DFT results

KF (Fm-3m) by PBEsol+D3(BJ) => theoretical minimum direct band gap 6.391 eV; vs observed: band gap = 10.7 eV (rocksalt)
AsGa, -2% (110) biaxial strain by GLLB-SC => theoretical minimum direct band gap 1.110 eV; vs observed: unstrained AsGa (zincblende, F-43m): band gap = 1.43 eV
paraelectric LiNbO3 (R-3c), at 20 GPa by HSE06@PBE => theoretical minimum direct band gap 4.766 eV; vs observed: LiNbO3 (R3c) at ambient pressure: smallest direct gap = 3.9 eV (single crystal, 298 K, direct transition)
AlO<sub>4</sub>P (P3<sub>1</sub>21), fixed AlAsO<sub>4</sub> cell by HSE06@PBE => theoretical minimum direct band gap 7.306 eV
Cd2SeTe (R3m), +1% biaxial strain in the (0001) plane by PBE0@PBE => theoretical minimum direct band gap 1.603 eV
CdMgO<sub>8</sub>W<sub>2</sub> (P2), uniaxial strain ε = +3.6% along [001] by PBE => theoretical minimum direct band gap 3.051 eV
O<sub>15</sub>Pb<sub>5</sub>Ti<sub>2</sub>Zr<sub>3</sub> (Cm), uniaxial strain ε = -1% along [100] by PBEsol => theoretical minimum direct band gap 2.694 eV
GaSbSe<sub>2</sub>Te, ultrathin sheet by r2SCAN => theoretical minimum direct band gap 1.100 eV